## N₂O on GaN(0001) with 75% of top Ga sites capped by NH₂ and 25% by NH₃, coverage 0.95 per nm², intact
RPBE-D3//r2SCAN+rVV10 results
remark: not checked against measurements; the slab has an unscreened polarization field
electronic adsorption energy ΔE_ads, exothermic negative: -0.18 eV

## SiHCl₃ on the Ni-terminated (100) surface of δ-Ni₂Si (axes b < a < c) bearing 2.9 CH₂CHCH₂ species per nm², 1.05 nm² cell
rev-vdW-DF2 results
remark: this method missed its lab check on clean surfaces; the layer rearranges into a higher form than its reference, and a lower one may exist; a pose with a barely broken bond is lower; an adsorbed state may be short-lived
adsorbate binding energy (negative = attractive): -0.67 eV

## hexafluoroacetylacetone (enol) adsorbed on bare β-Si3N4(0001), coverage 0.67 per nm², intact
r2SCAN+rVV10 results
remark: not checked against measurements; the surface is metastable, as it has a lower form; at best metastable, as a reacted form is lower in r2SCAN+rVV10
electronic adsorption energy ΔE_ads, exothermic negative: -5.95 eV

## N₂ on OH/H-terminated Ge(100)-(2×1), one of each per dimer, with the OH groups all on one side of the dimer row, coverage 0.78 per nm², intact
rev-vdW-DF2//r2SCAN+rVV10 results
remark: not checked against measurements
electronic adsorption energy ΔE_ads, exothermic negative: -0.14 eV

## HCOOH on Ru(0001) with 1.3 DMBD nm⁻² preadsorbed, 1.59 nm² cell, dmbd: 2,3-dimethylbutadiene
r2SCAN+rVV10//rev-vdW-DF2 results
remark: the same calculation in rev-vdW-DF2 missed its lab check on clean surfaces
adsorbate binding energy (negative = attractive): -0.98 eV

## NO* on Mo(110) with C5H5 preadsorbed at 2.3 nm⁻², 1.75 nm² cell
RPBE//rev-vdW-DF2 results
remark: the same calculation in rev-vdW-DF2 missed its lab check on clean surfaces
adsorbate binding energy (negative = attractive): -2.88 eV

## BF₃ on unpassivated In₀.₅Ga₀.₅As(110), coverage 0.69 per nm², intact
ωB97M-V//r2SCAN+rVV10 results
remark: the same calculation in r2SCAN+rVV10 missed its lab check; the alloy is an ordered stand-in
electronic adsorption energy ΔE_ads, exothermic negative: -0.58 eV

## HNMe2 adsorbed on hydroxylated monoclinic ZrO2(-111), with 2.3 terminal OH, 2.3 bridging OH and 2.3 H2O per nm², coverage 0.75 per nm², intact
r2SCAN+rVV10 results
remark: not checked against measurements
electronic adsorption energy ΔE_ads, exothermic negative: -1.27 eV

## AlH2(iPr-amd) adsorbed on Al/Cu-terminated θ-CuAl2(101), iPr-amd: N,N'-diisopropylacetamidinate
optB88-vdW//rev-vdW-DF2 results
remark: the same calculation in rev-vdW-DF2 missed its lab check
adsorbate binding energy (negative = attractive): -1.39 eV
formation energy relative to Al(s), CH₄(g), NH₃(g) and H₂(g): 4.55 eV

## trifluoroacetylacetone (enol) adsorbed on Si(111), with one H on each top Si atom, coverage 0.87 per nm², intact
RPBE-D3//r2SCAN+rVV10 results
remark: not checked against measurements; at best metastable, as a reacted form is lower in r2SCAN+rVV10
electronic adsorption energy ΔE_ads, exothermic negative: -0.34 eV

## CO₂ on an unpassivated rutile SnO₂(110) surface, coverage 0.78 per nm², intact
rev-vdW-DF2//r2SCAN+rVV10 results
remark: depends on the slab's thickness
electronic adsorption energy ΔE_ads, exothermic negative: -0.52 eV

## MoO₂Br₂ adsorbed on the (110) facet of tetragonal-phase MoSi₂ terminated by molybdenum and silicon
optB88-vdW//rev-vdW-DF2 results
remark: the same calculation in rev-vdW-DF2 missed its lab check
adsorbate binding energy (negative = attractive): -3.98 eV
formation energy relative to Mo(s), HBr(g), H₂O(g) and H₂(g): -4.95 eV